cubic RhAsTe (001) surface [P213, no. 198], 15.4 Å thick by OFR2 → conduction band minimum below the vacuum level 4.7 eV
orthorhombic In2Ag4BiSb [Amm2, no. 38] by DFT (r2SCAN) → ΔHf 0.1 eV per atom
cubic Mg2YAg [F-43m, no. 216], neutral C(i), 32-atom supercell by hybrid DFT (HSE06) → average DOS within approximately ±0.4 eV of the Fermi level 0.421 states/eV per atom
Fe3PtNi2 [Pmma], (100) surface, 5.5 Å film by PBEsol+DMFT → largest long-lived d-shell local moment in the paramagnetic state 2.814 Bohr magnetons, maximum equal-time d-shell moment 2.946 Bohr magnetons
rhombohedral Au2CuZn4 (0001) surface [R-3m, no. 166], 6.8 Å thick by DFT (PBEsol) → WF 4.1 eV
orthorhombic MoTlO4 [Cmmm, no. 65] by DFT (r2SCAN) → atomic volume 13 Å³/atom
tetragonal BaIr4Si4 [I4/m, no. 87] by SevenNet-l3i5 (machine-learned potential) → ΔHf -0.8 eV per atom
monoclinic In2PSb (010) surface [Cm, no. 8], 8.8 Å thick by hybrid DFT (HSE06) → ionization energy 5.2 eV